Simulation summary

- TiSnPt2S8 (space group C2/m), +0.8% uniaxial strain along [001]: r2SCAN cell length a 11.85 angstrom, cell parameter along the b axis 7.136 angstrom, unit-cell parameter c 7.228 angstrom, mass density 5.318 g/cm³, mean NN distance 2.417 angstrom, shortest Pt nearest-neighbour distance 2.390 angstrom
- rhombohedral Mg2Cd5Te7 (space group R3m), +1.5% biaxial strain in the (0001) plane: HSE06 cell length a 4.692 angstrom, unit-cell parameter c 78.19 angstrom, mass density 5.026 g/cm³, mean NN distance 2.831 angstrom, shortest Cd nearest-neighbour distance 2.845 angstrom, distance from cadmium to the furthest atom in its first coordination sphere 2.860 angstrom
- tetragonal FeCo4Al5 (space group P4/mmm): PBEsol cell length a 2.825 angstrom, unit-cell parameter c 14.14 angstrom, mass density 6.275 g/cm³, mean NN distance 2.438 angstrom
- tetragonal SrMnSb (space group P4/nmm), at 4.5 GPa: PBEsol cell length a 4.406 angstrom, unit-cell parameter c 7.315 angstrom, mass density 6.181 g/cm³, mean NN distance 2.874 angstrom, mean distance between the antimony site and the 4 closest atoms 2.693 angstrom